Calculated properties

- hydroxylated (001) face of monoclinic-phase HfO$_2$ bearing 7.6 bridging OH groups per square nanometer, O atom (bonded to C; accepting an H bond from O) of intact adsorbed CO2, 0.95 nm⁻² coverage: r2SCAN+rVV10 (remark: a bond of the surface opens) O–C bond length 1.21 angstrom, r(H···A) as hydrogen-bond acceptor from O–H 2.04 angstrom, height h above the top non-H atom of the adsorbate-free slab 2.0 angstrom
- fluorinated α-Al2O3(0001), with 10.2 F per nm², reaction AlI* + F* + SiI4(g) → AlI2* + SiFI3(g) at a top Al atom (originally bonded to 3 F and 3 O), in a rebuilt form of the surface, 1.37 nm² cell: r2SCAN+rVV10 (remark: not checked against measurements; a state may be metastable; the surface has many rebuilt forms, and lower ones may exist) ligand uptake energy (negative = exothermic) 0.13 eV
- 4H-carborundum (space group No. 186), complex formed by a Cl-on-C substitution and a Si vacancy defect, ground-state structure at each charge state q: HSE06 (remark: not checked against measurements) relaxation volume ΔV$_{rel}$ of the 0 charge state 7.7 Å^3, slope of the defect formation energy versus biaxial strain in the (001) plane (tensile positive) for charge state 0 -167 meV/%, strain derivative of the defect formation energy for uniaxial stress along [100] (tensile strain positive), charge state 0, minimum over defect orientations -84 meV/%, maximum ∂E$_{form}$/∂ε over orientations, uniaxial tension along [100] with lateral relaxation, charge state 0 -52 meV/%
- fluorinated m-ZrO$_2$($\bar{1}$11) with 18.0 F/nm², reaction Zr(dmae)2* + F* + Hdmae(g) → Zr(dmae)3* + HF(g) (dmae = 2-dimethylaminoethoxide) at a top Zr atom (originally bonded to 6 F; already out on the surface, 6.4 Å from its lattice site), reconstructed surface, 1.33 nm² cell: rev-vdW-DF2//r2SCAN+rVV10 (remark: not checked against measurements; crowded by its periodic images; includes a rearrangement of the surface; the surface has many rebuilt forms, and lower ones may exist; the surface is metastable, as it has a lower form) ligand uptake energy (negative = exothermic) 0.17 eV